compound	space group	case	theory	remark	result
Ti5Si	Cmmm	at 5 GPa	PBEsol+DMFT	-	theoretical band-gap energy 0.00 eV
triclinic CsGaBr6	P1	-	HSEsol	doubtful	conduction-band effective mass 2.28 m₀
Sn7STe6	C2/m	on the lattice of Pb7STe6	HSE06	-	theoretical band-gap energy 0.41 eV
AgFeSnSe4	Imma	-	HSE06	-	largest single-site spin moment (m_max) 1.522 Bohr magnetons